Calculated properties

Calculations on the aqueous reaction Si(NH₂)F₂-NHSiH₃ + OH⁻ (Si–N scission, SiN_x cluster model) (with 3 extra explicit water molecules and 1 M etchant, via an associative route other than the lowest route identified) with LC-ωPBE-D3(BJ)/SMD//B3LYP-D4 (remark: this method missed its lab check; ωB97M-V's Si-N barriers are far below those from measured etch rates) yield a Gibbs free energy barrier at 25 °C (largest rise from the reactants or any preceding minimum) of 57.1 kJ mol⁻¹.
Calculations on the aqueous cleavage of the Ti-N bond of Ti(OH)3-NHTi(OH)3 (a cluster model of the oxidised surface of a nitride of Ti) by H2PO4⁻ (3 further explicit waters, etchant at 1 mol/L, a path on which the metal first binds the new group) with LC-ωPBE-D3(BJ)/SMD//B3LYP-D4 (remark: this method missed its lab check; the metal has fewer neighbors than in many solids, so may react far more easily than its film; the metal may hold too few waters; ωB97M-V's barriers on metals are below measured ones; forms with a further bridge, which can be much lower, were left out) yield a Gibbs free energy barrier at 25 °C (largest rise from the reactants or any preceding minimum) of 40.1 kJ mol⁻¹ and a log10 of the pseudo-first-order Eyring rate constant per bond in s⁻¹ at 25 °C and 1 mol/L etchant of 5.8.
With LC-ωPBE-D3(BJ)/SMD//B3LYP-D4, we obtain for the oxidation of the Si-Si bond in the silicon cluster model SiH₂(SiH₃)-SiH₃ by Cl₂ in aqueous solution (oxidation by a one-step mechanism, 1 mol dm⁻³ etchant, 3 explicit water molecules added) (remark: this method missed its lab check) a Gibbs free energy barrier at 25 °C (largest rise from the reactants or any preceding minimum) of 113.3 kJ mol⁻¹ and a log10 of the pseudo-first-order Eyring rate constant per bond in s⁻¹ at 25 °C and 1 mol/L etchant of -7.1.
With ωB97M-V/C-PCM//B3LYP-D4, we obtain for the aqueous oxidation of the Si-Si bond of Si(OH)3-SiH2BH3⁻ (a cluster model of boron-doped silicon) by H2O2 (etchant conc. 1 M, 3 added explicit waters, alternate to the lowest path located, single-step oxidation mechanism) (remark: this method missed its lab check) a Gibbs free energy barrier at 25 °C (largest rise from the reactants or any preceding minimum) of 125.3 kJ mol⁻¹.
With PBE0-D3(BJ)/SMD//B3LYP-D4, we obtain for H₃PO₄-induced splitting of Si(OH)₃-NHBH₂ (SiBN model cluster) at its Si–N bond under aqueous conditions (direct reaction in 1 M etchant without forming an adduct, 3 extra explicit solvent waters) (remark: this method missed its lab check; ωB97M-V's Si-N barriers are far below those from measured etch rates) a Gibbs free energy barrier at 25 °C (largest rise from the reactants or any preceding minimum) of 101.9 kJ mol⁻¹ and a log10 of the pseudo-first-order Eyring rate constant per bond in s⁻¹ at 25 °C and 1 mol/L etchant of -5.1.
Calculations on the aqueous oxidation of the Si-Si bond of SiH3-SiH3 (a cluster model of silicon) by H2O2 with HCl (3 further explicit waters, etchant at 1 mol/L, its parts already together, an alternative to the lowest path found, multistep oxidation) with DLPNO-CCSD(T)/CBS//B3LYP-D4 plus ωB97M-V/SMD solvation (remark: this method missed its lab check) yield a Gibbs free energy barrier at 25 °C (largest rise from the reactants or any preceding minimum) of 149.7 kJ mol⁻¹.
Calculations on the cleavage of the Si–O bond by aqueous F⁻ in the Si(OH)F₂-OSiH₃ cluster model of SiO₂ (6 extra explicit H2O, [etchant] = 1 M, associative pathway) with r2SCAN-D4/SMD//B3LYP-D4 (remark: this method missed its lab check) yield a Gibbs free energy barrier at 25 °C (largest rise from the reactants or any preceding minimum) of 41.3 kJ mol⁻¹ and a log10 of the pseudo-first-order Eyring rate constant per bond in s⁻¹ at 25 °C and 1 mol/L etchant of 5.6.
Calculations on the aqueous reaction Si(OSiH₃)(NH₂)₂-NHSiH₃ + H₃O⁺ (acid hydrolysis of the Si-N bond, silicon oxynitride cluster model) (3 extra explicit H2O, [etchant] = 1 M, associative pathway) with ωB97M-V/SMD//B3LYP-D4 (remark: this method missed its lab check; probably overstates the barrier, as another protonated group would leave first; ωB97M-V's Si-N barriers are far below those from measured etch rates) yield a Gibbs free energy barrier at 25 °C (largest rise from the reactants or any preceding minimum) of 50.1 kJ mol⁻¹ and a log10 of the pseudo-first-order Eyring rate constant per bond in s⁻¹ at 25 °C and 1 mol/L etchant of 4.0.
With PBE0-D3(BJ)/SMD//B3LYP-D4, we obtain for the Si-Si bond-breaking attack of HF₂⁻(aq) on the Si(SiH₃)₂(OH)-SiH₃ cluster model of silicon (no further explicit waters, etchant at 1 mol/L, associative path) (remark: this method missed its lab check; with so few waters the separated reactants lie too high, so the etchant seems too reactive) a Gibbs free energy barrier at 25 °C (largest rise from the reactants or any preceding minimum) of 70.7 kJ mol⁻¹ and a log10 of the pseudo-first-order Eyring rate constant per bond in s⁻¹ at 25 °C and 1 mol/L etchant of 0.4.
Calculations on the aqueous cleavage of the Si-C bond of Si(OH)3-CH2SiH3 (a cluster model of SiC or SiCO) by F⁻ with NH4⁺ (3 additional explicit water molecules, 1 M preassociated etchant, associative pathway) with ωB97M-V/C-PCM//B3LYP-D4 (remark: this method missed its lab check) yield a Gibbs free energy barrier at 25 °C (largest rise from the reactants or any preceding minimum) of 133.9 kJ mol⁻¹ and a log10 of the pseudo-first-order Eyring rate constant per bond in s⁻¹ at 25 °C and 1 mol/L preassociated etchant of -10.7.
Calculations on the aqueous cleavage of the Si-Si bond of Si(OH)3-SiH2CH3 (a cluster model of carbon-doped silicon) by OH⁻ (3 extra explicit H2O, [etchant] = 1 M, associative pathway) with ωB97M-V/C-PCM//B3LYP-D4 (remark: this method missed its lab check; B3LYP-D4 and ωB97M-V disagree, so the saddle may be misplaced) yield a Gibbs free energy barrier at 25 °C (largest rise from the reactants or any preceding minimum) of 43.5 kJ mol⁻¹ and a log10 of the pseudo-first-order Eyring rate constant per bond in s⁻¹ at 25 °C and 1 mol/L etchant of 5.2.
With ωB97M-V/C-PCM//B3LYP-D4, we obtain for the aqueous cleavage of the Si-O bond of Si(OH)3-OH by HF with HCl (3 additional explicit water molecules, 1 M preassociated etchant, associative pathway) (remark: this method missed its lab check) a Gibbs free energy barrier at 25 °C (largest rise from the reactants or any preceding minimum) of 60.8 kJ mol⁻¹ and a log10 of the pseudo-first-order Eyring rate constant per bond in s⁻¹ at 25 °C and 1 mol/L preassociated etchant of 2.1.